1. CuNi₄ [I4/m]: r2SCAN bulk elastic modulus 207 GPa
2. KLiRhF5 [C2/c]: r2SCAN Li–F nearest-neighbor distance 1.85 Å, Rh–F nearest-neighbor distance 1.98 Å, K–F nearest-neighbor distance 2.58 Å
3. Mo₂NdSbO₉ [C2/c]: r2SCAN shear elastic modulus 24.8 GPa, Young's modulus E 63.3 GPa, Poisson's ratio (μ) 0.27, calculated density 4.64 g/cm3, bulk modulus −V(∂P/∂V) 45.4 GPa, AU 0.54
4. Ru₄GdB₄ [I4₁/acd]: r2SCAN elastic stiffness constant C11 430 GPa, elastic stiffness constant C12 154 GPa, elastic stiffness constant C13 178 GPa, elastic stiffness constant C33 417 GPa, elastic stiffness constant C44 117 GPa, elastic stiffness constant C66 93.1 GPa
5. AlWMn₂ [Fm-3m]: r2SCAN N(EF) including spin-orbit coupling 0.39 per eV per atom, atomisation energy per atom including spin-orbit effects 4.48 eV/atom
6. C₇H₅CaNO₅ [P2₁/c]: r²SCAN+rVV10 ⟨V_Bader⟩(Ca) 11.9 Å3, ⟨V_Bader⟩(C) 8.8 Å3, ⟨V_Bader⟩(O) 17.7 Å3, ⟨V_Bader⟩(N) 15.0 Å3, ⟨V_Bader⟩(H) 4.8 Å3
7. Co₄Y₃B₄C₃ [I4/mmm]: r2SCAN ⟨V_Bader⟩(Y) 13.0 Å3, ⟨V_Bader⟩(Co) 12.0 Å3, ⟨V_Bader⟩(B) 7.0 Å3, ⟨V_Bader⟩(C) 15.3 Å3
8. Sn₃Pd₄La₂Ge [P-4m2]: r2SCAN colour parameter L* 77, a* coordinate in CIELAB color space -4, b* coordinate in CIELAB colour space 21, CIE 1976 a,b chroma 21
9. AlTe [C2/m]: r²SCAN+rVV10 E_f -0.44 eV/atom
10. SnV₂Ti [Ama2]: r2SCAN magnetization M 0.00 μB/atom
11. LaK₃F₇ [Cm]: r2SCAN La–F nearest-neighbor distance 2.31 Å, K–F nearest-neighbor distance 2.62 Å
12. RbEr2Cu3Se5 [Cmcm]: r2SCAN me* along a 0.24 m₀, effective electron mass in the b direction 1.1 m₀, effective electron mass in the c direction 1.5 m₀